Calculated properties

tetragonal Cs2CuAuI6 (space group No. 139)
functional: PBE0
theoretical smallest valence-to-conduction band gap at the same k-point: 2.134 eV

Cr3Si-type Mo3Sn, +1.6% biaxial strain parallel to (110), zero out-of-plane strain
functional: HISS
mean density of states in a window of roughly ±0.2 eV centred on E_F: 0.479 states/eV per atom
E_strain: 14.75 meV per atom
average in-plane stress (σ_xx + σ_yy)/2 (tensile > 0): 8.801 GPa

trigonal Pb3SSeTe (space group No. 156)
functional: PBEsol
electron effective mass m*: 0.36 m_e

monoclinic RhCu3Ag (space group No. 8)
functional: MACE-MPA-0 (machine-learned potential)
polycrystalline transverse sound velocity: 2.043 km s⁻¹
Debye temperature from elastic constants: 286.0 K

RhPt3 (space group Pm-3m)
functional: TM
remark: doubtful
mean Fermi velocity ⟨v_F⟩: 3.120 10⁵ m/s

Mn3PtP (space group P-4m2)
functional: rev-vdW-DF2
remark: doubtful: it includes the strain energy of another functional's geometry
formation energy from the elements: 0.13 eV per atom

Sn2PbSi5 (space group Cmm2)
functional: PET-OMAD-S (machine-learned potential)
remark: metallic, and in good metals electrons carry most of the heat; the lattice part leaves out scattering by electrons, so may be too high
lowest zone-centre optic mode frequency (negative when imaginary): 42.67 cm-1
mean phonon thermal conductivity κ_ph at a temperature of 300 K: 11.79 W/mK
mean κ_lat of the monoisotopic crystal at T = 300 K: 12.21 W/mK

orthorhombic LaYGaGe (space group No. 38)
functional: r2SCAN
ρ: 6.034 g/cm^3
average nearest-neighbor distance ⟨d_NN⟩: 2.871 Å
a-axis length: 4.085 Å
b-axis lattice constant: 4.454 Å
cell length c: 11.20 Å
mean distance d_avg of the 2 nearest atoms from the Ge site: 2.635 Å